1. hydroxylated (0001) face of La₂O₃ in the hexagonal phase with an areal density of 10.0 OH per nm², band of the O-H stretch of weakly hydrogen-bonded OH bonded to three La (the lower in wavenumber of 2 such; one mode per cell) at the reacting site before the step O-H* + MoO2Cl2 → O-MoO2Cl* + HCl, 1.2 nm² cell: rev-vdW-DF2 (remark: such values missed their lab check in r2SCAN+rVV10; one of several forms of this termination) harmonic vibrational frequency 3582 cm⁻¹
2. 2H-WSe₂, Nb incorporated on the W sublattice neighboring O incorporated on the Se sublattice, 2H polytype, at the measured lattice, charge -1, Cs symmetry, local vibrational mode: the 2nd highest of 5: GGA-PBEsol harmonic frequency 491 cm⁻¹
3. a-InGaZnO₄ surface at a coverage of 6.9 OH/nm², band of the torsion of OH bonded to Ga (one mode per cell) at the reacting site before the step O-H* + O-AlMe2* → (O)2AlMe* + CH4 (earlier: AlMe3 monomer binds at O-H and loses Me as CH4), 1.2 nm² cell: GGA-PBEsol (remark: such values missed their lab check in r2SCAN+rVV10; one small patch, and a learned potential made the glass) harmonic vibrational frequency 426 cm⁻¹
4. hydroxylated α-cristobalite SiO₂(101) (single silanols, 4.9 OH/nm²), band of the Ru-C stretch of CH bonded to two C and Ru (2 modes per cell) at the reacting site before the step O-Ru(EtCp)* + N2H4 → O-Ru(NHNH2)* + EtCpH (earlier: Ru(EtCp)(dmpd) binds at O-H and loses dmpd as Hdmpd; dmpd = 2,4-dimethylpentadienyl), 1.6 nm² cell: r²SCAN+rVV10 (remark: such values missed their lab check in r2SCAN+rVV10; less sure, as it couples to atoms that were held) intensity-weighted mean harmonic frequency 445 cm⁻¹, harmonic wavenumber after deuteration (H → D) 417 cm⁻¹
5. dimerized Si(100)-(2×1) slab with one Si–OH and one Si–H bond per dimer (all Si–OH on the same side of the row), band of the symmetric Mo-O stretch of O bonded to Mo (one mode per cell) at the reacting site before the step O-H* + O-MoO2Cl* → (O)2MoO2* + HCl (earlier: MoO2Cl2 binds at O-H and loses Cl as HCl), 1.2 nm² cell: r²SCAN+rVV10 harmonic vibrational frequency 1006 cm⁻¹, harmonic wavenumber after deuteration (H → D) 1005 cm⁻¹
6. wurtzite GaN, Na incorporated on the Ga sublattice, charge -2, C3v symmetry, local vibrational mode: the 5th highest of 7, 2-fold degenerate, in a phonon gap: r²SCAN (remark: its lab check passed, but had no case like this) harmonic frequency 508 cm⁻¹
7. 4H-SiC, Be incorporated on the Si sublattice, 4H polytype, charge -2, C3v symmetry, local vibrational mode: the 2nd highest of 3, mostly of atoms other than the defect's Be, in a phonon gap: HSE06 at r²SCAN's lattice (remark: its lab check passed, but had no case like this) harmonic frequency 663 cm⁻¹
8. hydroxylated α-Al₂O₃(11̄02) surface with 4.1 terminal and 4.1 bridging OH groups per nm², band of the O-H stretch of hydrogen-bonded OH bonded to three Al (the highest in wavenumber of 3 such; one mode per cell) at the reacting site after the step O-H* + SiMe3(NMe2) → O-SiMe3* + HNMe2, 1.2 nm² cell: r²SCAN+rVV10 (remark: such values missed their lab check in r2SCAN+rVV10; the product may have lower forms) harmonic vibrational frequency 2993 cm⁻¹, harmonic wavenumber after deuteration (H → D) 2185 cm⁻¹
9. rutile SnO2 in P42/mnm, N on O's site next to interstitial H, charge 0, Cs symmetry, local vibrational mode: the 3rd highest of 4, a bend or wag of H across its bond to N: RPBE at r²SCAN's lattice harmonic frequency 955 cm⁻¹
10. otherwise H-covered Ge(001)-2×1, band of the symmetric Ge-H stretch of GeH3 bonded to Ge (2 modes per cell) at the reacting site after the step Ge2H6(g) → GeH3* + GeH3* (at the two atoms of one dimer (bare Ge and bare Ge)), 2.6 nm² cell: r²SCAN+rVV10 (remark: the product may have lower forms) intensity-weighted mean harmonic frequency 2117 cm⁻¹, anharmonicity-corrected wavenumber (Morse model) 2039 cm⁻¹, harmonic wavenumber after deuteration (H → D) 1501 cm⁻¹
11. alpha-BeO, B incorporated on the Be sublattice neighboring the H interstitial, charge 0, Cs symmetry, local vibrational mode: the 3rd highest of 3, a bend or wag of H across its bond to B: HSE06 at r²SCAN's lattice harmonic frequency 1669 cm⁻¹
12. zinc-blende InP in F-43m, Be on In's site next to P on In's site, charge +1, Cs symmetry, local vibrational mode: the 7th highest of 14 found about its light atoms, mostly of atoms other than the defect's Be and P, in a phonon gap: r²SCAN (remark: its lab check passed, but had no case like this; further local modes may be missing; the cell may be too small) harmonic frequency 264 cm⁻¹
13. zinc-blende GaAs in F4̄3m, O incorporated on the As sublattice neighboring Si incorporated on the As sublattice, charge 0, Cs symmetry, local vibrational mode: the 2nd highest of 6: HSE06 at r²SCAN's lattice harmonic mode frequency ω (64-site supercell, Brillouin zone sampled at one point) 400 cm⁻¹
14. bare Mo(110), band of the symmetric Mo-O stretch of O bonded to C and two Mo (mixed with the symmetric Mo-C stretch of C bonded to three Mo, O and W; one mode per cell) at the reacting site after the step W(CO)6 → W(CO)5* + CO*, 1.1 nm² cell: rev-vdW-DF2 (remark: such values missed their lab check in r2SCAN+rVV10; the product may have lower forms) harmonic vibrational frequency 395 cm⁻¹
15. 2H-MoS₂, Se incorporated on the S sublattice neighboring the H interstitial, 2H polytype, at the measured lattice, charge -1, Cs symmetry, local vibrational mode: the 2nd highest of 3, a bend or wag of H across its bond to S: GGA-PBEsol harmonic frequency 693 cm⁻¹
16. β-Si₃N₄(0001) with 6.0 NH₂/nm² and 6.0 NH/nm², band of the bend of NH bonded to two Si (one mode per cell) at the reacting site before the step N-HfCl3* + N2H4 → N-HfCl2(NHNH2)* + HCl (earlier: HfCl4 binds at N-H and loses Cl as HCl), 1.5 nm² cell: rev-vdW-DF2 (remark: such values missed their lab check in r2SCAN+rVV10) harmonic vibrational frequency 1186 cm⁻¹
17. m-ZrO₂, C incorporated on the O sublattice neighboring Ge incorporated on the Zr sublattice, charge +4, at a 3-fold site of O, C1 symmetry, local vibrational mode: the 3rd highest of 3: RPBE at r²SCAN's lattice (remark: its lab check passed, but had no case like this) harmonic frequency 859 cm⁻¹
18. HfO₂ in Pca2₁, N incorporated on the O sublattice neighboring Si incorporated on the Hf sublattice, charge +3, at a 3-fold site of O, C1 symmetry, local vibrational mode: the 2nd highest of 2: RPBE at r²SCAN's lattice (remark: its lab check passed, but had no case like this) harmonic frequency 819 cm⁻¹
19. zinc-blende ZnS(110), with one H2S for each top Zn, a third of them split into SH and H, band of the rock of SH2 bonded to Zn (mixed with the wag of SH2 bonded to Zn; the higher in wavenumber of 2 such; one mode per cell) at the reacting site after the step S-H* + MoO2Cl2 → S-MoO2Cl* + HCl, 1.2 nm² cell: r²SCAN+rVV10 (remark: the product may have lower forms) harmonic vibrational frequency 644 cm⁻¹, harmonic wavenumber after deuteration (H → D) 460 cm⁻¹
20. clean Rh(111), band of the in-plane vibration of H bonded to three Rh (the higher in wavenumber of 2 such; one mode per cell) at the reacting site before the step Me* + H* → CH4 (earlier: CH4 dissociates at a bond to H), 1.0 nm² cell: rev-vdW-DF2 (remark: such values missed their lab check in r2SCAN+rVV10) harmonic vibrational frequency 793 cm⁻¹
21. cubic Y₂O₃, N incorporated on the O sublattice neighboring Si incorporated on the Y sublattice, charge 0, C1 symmetry, local vibrational mode: the highest of 4, mainly a stretch of Si-N: r²SCAN (remark: its lab check passed, but had no case like this) harmonic frequency 795 cm⁻¹, ν̃_harm (¹⁴N → ¹⁵N at the defect's N) 779 cm⁻¹, harmonic vibrational frequency with silicon-30 substituted for the defect's silicon-28 atom 787 cm⁻¹
22. O/Ru(0001) at θ = 1/4 ML, hcp hollow sites, (2×2), gain peak (mostly the C-H stretch of CH bonded to two C and Ru; the lower in wavenumber of 2 such) in the infrared difference spectrum (after less before, reacting groups only, field normal to the surface, 20 cm-1 line width) of the step RuCp2 → Ru(C5H5)* + C5H5*, 1.0 nm² cell: r²SCAN+rVV10 (remark: such values missed their lab check in r2SCAN+rVV10; the product may have lower forms) harmonic vibrational frequency 3224 cm⁻¹
23. p(2×2)-O on Ir(111) at a quarter monolayer in fcc hollows, band of the skeletal bend at CH bonded to two C and Ru (mixed with the bend of CH bonded to two C and Ru; skeletal bend at Ru bonded to 10 C; the higher in wavenumber of 2 such; one mode per cell) at the reacting site after the step RuCp2 → C10H9Ru* + H* (RuCp2 dissociates at a C-H bond of a ring), 1.0 nm² cell: rev-vdW-DF2 (remark: such values missed their lab check in r2SCAN+rVV10; the product may have lower forms) harmonic vibrational frequency 796 cm⁻¹
24. zinc-blende GaSb in F4̄3m, Si incorporated on the Sb sublattice neighboring Te incorporated on the Sb sublattice, charge 0, Cs symmetry, local vibrational mode: the 3rd highest of 3: HSE06 at r²SCAN's lattice harmonic mode frequency ω (64-site supercell, Brillouin zone sampled at one point) 345 cm⁻¹
25. quartz-type GeO₂, Hf incorporated on the Ge sublattice neighboring Si incorporated on the Ge sublattice, charge 0, C1 symmetry, local vibrational mode: the 2nd highest of 9, mainly a stretch of O-Si: r²SCAN (remark: its lab check passed, but had no case like this; may lie within the host's longitudinal optical band) harmonic frequency 1024 cm⁻¹, harmonic vibrational frequency with silicon-30 substituted for the defect's silicon-28 atom 1020 cm⁻¹
26. c-In₂O₃, Si incorporated on the In sublattice neighboring Zn incorporated on the In sublattice, charge 0, C1 symmetry, local vibrational mode: the 4th highest of 4 found about its light atoms, mainly a stretch of O-Si: r²SCAN (remark: its lab check passed, but had no case like this; the structure may be metastable in r2SCAN) harmonic frequency 712 cm⁻¹, harmonic vibrational frequency with silicon-30 substituted for the defect's silicon-28 atom 707 cm⁻¹, harmonic vibrational frequency with ¹⁸O substituted for ¹⁶O at an O site 1.70 Å from the defect Si atom 697 cm⁻¹
27. CuAu-I ordered In₀.₅Ga₀.₅As in P4̄m2, H interstitial neighboring the H interstitial, In and Ga in alternate (001) planes (the real alloy is mostly random), charge 0, Cs symmetry, local vibrational mode: the highest of 4, mainly a stretch of H-H: PBEsol at r²SCAN's lattice harmonic mode frequency ω (64-site supercell, Brillouin zone sampled at one point) 3809 cm⁻¹
28. zircon-type HfSiO₄, B incorporated on the Si sublattice neighboring La incorporated on the Hf sublattice, charge 0, Cs symmetry, local vibrational mode: the 3rd highest of 3, in a phonon gap: r²SCAN (remark: its lab check passed, but had no case like this) harmonic frequency 775 cm⁻¹, mode wavenumber in the harmonic approximation (defect B as B-10 rather than B-11) 782 cm⁻¹
29. wurtzite AlN, B incorporated on the Al sublattice neighboring C incorporated on the N sublattice, charge -1, Cs symmetry, local vibrational mode: the only one, shared by the defect's B and C: PBEsol at r²SCAN's lattice (remark: may lie within the host's longitudinal optical band) harmonic frequency 918 cm⁻¹
30. bare TiN(100), band of the antisymmetric deformation of CH3 bonded to Si (6 modes per cell) at the reacting site after the step SiMe3Cl → SiMe3* + Cl*, 1.2 nm² cell: rev-vdW-DF2 (remark: such values missed their lab check in r2SCAN+rVV10; the product may have lower forms) intensity-weighted mean harmonic frequency 1397 cm⁻¹